Computed values

Crystal & Space group & Method & Result \\
\hline
Hf3TaCN3 & No. 25 & PBEsol & Hill-averaged shear modulus GH 178.5 GPa; polycrystalline Young's modulus (Hill) 444.4 GPa; Voigt-Reuss-Hill Poisson ratio ν_VRH 0.245; polycrystalline longitudinal elastic wave velocity vl 6.120 km/s; polycrystalline transverse sound velocity 3.557 km/s; Debye temperature from elastic constants 523.0 K \\
GaAl2P2N & Imm2 & PET-OMAD-S+D3(BJ) (machine-learned potential) & Hill-averaged shear modulus GH 52.45 GPa; polycrystalline Young's modulus (Hill) 135.8 GPa; Voigt-Reuss-Hill Poisson ratio ν_VRH 0.295; theoretical Vickers hardness (Hv, empirical model) 7.919 GPa; polycrystalline longitudinal elastic wave velocity vl 7.300 km/s; polycrystalline transverse sound velocity 3.936 km/s \\
Ta2GeC & No. 160 & PET-OMat-S (machine-learned potential) & Hill-averaged shear modulus GH 114.8 GPa; polycrystalline Young's modulus (Hill) 291.8 GPa; C11 330.5 GPa; C12 140.9 GPa; C13 147.7 GPa; C33 375.5 GPa \\
ordered In0.5Al0.25Ga0.25Te & No. 1 & r²SCAN & Hill-averaged shear modulus GH 12.91 GPa; polycrystalline Young's modulus (Hill) 31.47 GPa; Voigt-Reuss-Hill Poisson ratio ν_VRH 0.219; polycrystalline longitudinal elastic wave velocity vl 2.599 km/s; polycrystalline transverse sound velocity 1.559 km/s \\
Ge4F4I3Br & Cm & rVV10 & Hill-averaged shear modulus GH 9.11 GPa; polycrystalline Young's modulus (Hill) 23.09 GPa; maximum phonon frequency at Γ (simulation cell) 424.6 cm^-1; Voigt-Reuss-Hill Poisson ratio ν_VRH 0.267 \\
BaMgAg & I4/mmm & PET-MAD-S 1.6 (machine-learned potential) & Hill-averaged shear modulus GH 12.35 GPa; polycrystalline Young's modulus (Hill) 32.12 GPa; C11 42.57 GPa; C12 20.56 GPa; C13 21.79 GPa; C33 31.10 GPa \\
SrCaMgAsBi & Cmc21 & PBEsol & Hill-averaged shear modulus GH 22.78 GPa; polycrystalline Young's modulus (Hill) 56.88 GPa; Voigt-Reuss-Hill Poisson ratio ν_VRH 0.248; polycrystalline longitudinal elastic wave velocity vl 3.728 km/s; polycrystalline transverse sound velocity 2.157 km/s \\
Au10ZnAg & No. 12 & PET-MAD-S 1.6 (machine-learned potential) & Hill-averaged shear modulus GH 19.42 GPa; polycrystalline Young's modulus (Hill) 55.11 GPa; maximum phonon frequency at Γ (simulation cell) 148.4 cm^-1; excess enthalpy over a mechanical mixture of Cmmm Au5Ag and Cmmm Au5Zn 0.925 meV atom⁻¹; Voigt-Reuss-Hill Poisson ratio ν_VRH 0.419; polycrystalline longitudinal elastic wave velocity vl 2.863 km/s \\
InCdBiBr2Cl4 & C2 & PET-OMAD-S (machine-learned potential) & Hill-averaged shear modulus GH 5.32 GPa; polycrystalline Young's modulus (Hill) 14.51 GPa; maximum phonon frequency at Γ (simulation cell) 220.0 cm^-1; excess enthalpy over a mechanical mixture of P312 InCdBiCl6 and P312 InCdBiBr6 0.780 meV atom⁻¹; Voigt-Reuss-Hill Poisson ratio ν_VRH 0.362; polycrystalline longitudinal elastic wave velocity vl 2.411 km/s \\
BaScAl & I4/mmm & HSE06 & Hill-averaged shear modulus GH 21.87 GPa; polycrystalline Young's modulus (Hill) 53.13 GPa; C11 77.41 GPa; C12 5.91 GPa; C13 15.46 GPa; C33 52.53 GPa \\
ordered Cd0.2Zn0.8S0.8Te0.2 & No. 160 & MACE-MPA-0 (machine-learned potential) & Hill-averaged shear modulus GH 21.79 GPa; polycrystalline Young's modulus (Hill) 57.61 GPa; C11 81.08 GPa; C12 39.88 GPa; C13 33.59 GPa; C33 112.3 GPa \\
CaMgLaAg & F-43m & PET-MAD-S 1.6 (machine-learned potential) & Hill-averaged shear modulus GH 18.77 GPa; polycrystalline Young's modulus (Hill) 48.22 GPa; C11 52.38 GPa; C12 29.81 GPa; C44 26.38 GPa; Voigt-Reuss-Hill Poisson ratio ν_VRH 0.285 \\
Ba3PCl3 & No. 221 & PET-OMAD-S (machine-learned potential) & Hill-averaged shear modulus GH 17.73 GPa; polycrystalline Young's modulus (Hill) 44.56 GPa; C11 75.91 GPa; C12 7.88 GPa; C44 11.10 GPa; Voigt-Reuss-Hill Poisson ratio ν_VRH 0.257 \\
Cs2NiBr5 & I4mm & SevenNet-l3i5 (machine-learned potential) & Hill-averaged shear modulus GH 3.99 GPa; polycrystalline Young's modulus (Hill) 10.64 GPa; C11 15.63 GPa; C12 6.80 GPa; C13 9.02 GPa; C33 15.28 GPa \\
Na2Tl3Br5 & C2/m & MACE-MPA-0 (machine-learned potential) & Hill-averaged shear modulus GH 7.07 GPa; polycrystalline Young's modulus (Hill) 18.53 GPa; Voigt-Reuss-Hill Poisson ratio ν_VRH 0.310; polycrystalline longitudinal elastic wave velocity vl 2.243 km/s; polycrystalline transverse sound velocity 1.177 km/s; Debye temperature from elastic constants 120.5 K \\
TaNb5C6 & No. 174 & PET-OMAD-S (machine-learned potential) & Hill-averaged shear modulus GH 116.3 GPa; polycrystalline Young's modulus (Hill) 304.1 GPa; maximum phonon frequency at Γ (simulation cell) 756.6 cm^-1; Voigt-Reuss-Hill Poisson ratio ν_VRH 0.308; polycrystalline longitudinal elastic wave velocity vl 7.102 km/s; polycrystalline transverse sound velocity 3.744 km/s \\